MoRh₂Cu (No. 139); r²SCAN; calculated band gap: 0.00 eV
Zr₆AlAs₂, (10-10) film, slab thickness of about 13 Å, indexed in the ordered cell, Zr atoms nearest the surface replaced with Sc; HISS; calculated band gap: 0.00 eV
NbTe₄ (No. 124), (100) surface, film 6.5 angstroms in thickness; GGA-PBEsol; calculated band gap: 0.00 eV [observed: bulk NbTe4 (P4/mcc): band gap 0 eV (metallic, no gap)]
Cs₄RuO₄, (010) film, slab thickness of about 13 Å, indexed in the ordered cell, O atoms nearest the surface replaced with S; HSE06 (remark: doubtful); calculated band gap: 0.34 eV